Formula, Case, Method, Remark, ¹¹⁵In isotropic hyperfine constant [MHz], Anisotropic ¹¹⁵In hyperfine interaction constant b (A∥ = a + 2b) [MHz]
bixbyite In2O3, "Zn on the In site, charge 0, spin 1/2, on the In site with 6 O at a mean 2.19 Å, about C2 symmetry, nucleus: In with 6 O at 2.17 to 2.22 Å, 2.22 Å from the atom with the most spin, mean of 2 alike", r2SCAN on HSE06 geometries, "a lower, rearranged state exists; the isotropic part lacks core polarization", -72.4, -0.55